Computed values

Crystal & Symmetry & System & Method & Remark & Density of states within about 0.4 eV of the Fermi level [states/eV per atom] \\
\hline
rhombohedral Pt₃NiSe₈ (platinum nickel selenide) & R-3m, no. 166 & Au-on-Pt substitution, 1 in 12 & vdW-DF3-opt2 & - & 0.325 \\
tetragonal Ta-Nb-Ru compound TaNbRu₆ & P4/mmm, no. 123 & - & optB88-vdW & - & 1.102 \\
tetragonal Nb-Au compound Nb₃Au₂ & I4/mmm, no. 139 & Ir-on-Au substitution, 10% Ir & HSE06 & - & 0.524 \\
tetragonal ZnCuAgGeTe₄ & I-4, no. 82 & - & r2SCAN & - & 0.143 \\
La2BiO2 & I4/mmm & B substituting for O, 25% B & HSE12s & - & 0.206 \\
RbCuTe3 & C2/c & Zn substituting for Cu, 1 in 6 & r2SCAN+SOC & doubtful & 0.347 \\
tetragonal IrLaSiN & P4/nmm, no. 129 & Al-on-Si substitution, 1 in 8 & vdW-DF & - & 0.338 \\
triclinic Sc₅GeTe₅ & P-1, no. 2 & Se-on-Te substitution (site 3 of 3), 1 in 15 & BEEF-vdW & - & 0.331 \\
orthorhombic Pt-Cu-Al compound PtCuAl₆ & Pmmm, no. 47 & neutral Cu vacancy defect, 32-atom cell & HSE06 & - & 0.336 \\
tetragonal Ti-Ta compound TiTa₂ & I4/mmm, no. 139 & Hf-on-Ta substitution, 1 in 18 & BLYP & - & 1.579 \\
rhombohedral Pt₃AuSb₈ (platinum gold antimonide) & R-3, no. 148 & - & PBEsol & - & 0.309 \\
orthorhombic Ta-Nb-W compound Ta₃NbW₄ & Pmmm, no. 47 & Cr-on-Nb substitution, 1 in 4 & HSE06 & - & 0.605 \\